Calculated properties

| crystal | space group | system | method | remark | electron work function [eV] |
|---|---|---|---|---|---|
| Mo3Si (110) surface | Pm-3n | outer planes as cut: Si2/Mo2/Mo2/Mo2 at depths of 0.0/0.9/1.7/2.6 Å | r2SCAN+rVV10//rev-vdW-DF2 | not checked against measurements | 4.68 |